Task: estimate the GGA-PBEsol result for AcMg in Pm-3m, cubic.
Answer: ω$_{log}$ (with SOC) 9.0 meV, intrinsic London penetration depth including spin-orbit interaction 67 nm, intrinsic coherence length ξ$_0$ (SOC included) 366 nm, superconducting gap anisotropy on the Fermi surface including spin-orbit coupling 44 % and product λ⟨ω²⟩ of EPC constant and mean square phonon frequency (SOC included) 87 meV²

Q: What does GGA-PBEsol give for Ta$_2$WRu in Fm-3m, cubic?
A: The ω$_{log}$ (with SOC) is 18.8 meV and the product λ⟨ω²⟩ of EPC constant and mean square phonon frequency (SOC included) is 52 meV².